DFT results

At the HSE06 level, orthorhombic Th4N2Sb2SO in #21 (at the lattice parameters of Th4N2Bi2SO) shows a calculated direct band gap of 0.815 eV. At the HSE06 level, rhombohedral Zn2HfSnO6 in #146 shows a calculated band-gap energy of 4.18 eV. At the r2SCAN level, In3As2Sb in P31m shows a formation energy from the elements of -0.32 eV per atom. At the HSE06 level, monoclinic Ca5S4Se in #12 (remark: doubtful: it includes the strain energy of another functional's geometry) shows a formation energy from the elements of -2.28 eV per atom. According to HSE06, cubic PtAsS in #198 (at the lattice parameters of PtSbS) has a near-Fermi-level density of states (DOS, window half-width ≈ 0.4 eV) of 0.409 states/eV per atom. At the PET-MAD-S 1.6 (machine-learned potential) level, tetragonal Co4Ru5 in #139 (uniaxial strain ∥ [110]: -1%) shows an average volume per atom of 12.0 Å³/atom. According to PBEsol, LaCoAlGa in Cmc21 has a mass density of 6.769 g cm⁻³, an a-axis lattice constant of 4.166 angstrom, a unit cell dimension c of 7.082 angstrom and an average of the 13 shortest interatomic distances from the La site of 3.158 angstrom. According to PET-OMat-S (machine-learned potential), tetragonal AlAu5P in #123 has a C44 of 13.23 GPa, a Poisson's ratio (Hill) of 0.448, a speed of sound (longitudinal, polycrystalline) of 3.075 km s⁻¹, a speed of sound (shear waves, polycrystal) of 0.945 km s⁻¹ and a Debye temperature from elastic wave velocities of 122.4 K. According to DD-PBE0+SOC, rhombohedral RbK2Cu3P2 in #166 has a calculated band-gap energy of 2.19 eV. According to PBEsol+DMFT, tetragonal Pt5Ni2 in #139 (uniaxial strain ∥ [110]: +1%) has a maximum long-time d-shell magnetic moment in the paramagnetic phase of 0.347 Bohr magnetons, a highest instantaneous on-site magnetic moment of the d electrons of 1.042 Bohr magnetons and a quasiparticle mass enhancement of 1.415. At the r2SCAN level, cubic Y2BiTe in #227 shows a formation energy from the elements of -1.36 eV per atom. At the PET-MAD-S 1.6 (machine-learned potential) level, triclinic HgGaAlSe3Te in #1 shows a formation energy from the elements of -0.64 eV per atom. According to MACE-MPA-0 (machine-learned potential), CdZnSi2O6 in P3m1 has a formation energy from the elements of -1.74 eV per atom. At the HSE06 level, tetragonal LaW2Si2C in #123 shows a calculated band-gap energy of 0.00 eV. According to r2SCAN, TiSeS4 in P2/m (-2.4% biaxial strain in the (100) plane) has a median optical transition energy of 2.460 eV. At the LDA level, trigonal In2Al4As3P3 in #156 (biaxial ε∥ = +0.75%, (0001) plane) (remark: doubtful: the result may owe much to the strain of another method's geometry) shows a calculated band-gap energy of 0.86 eV.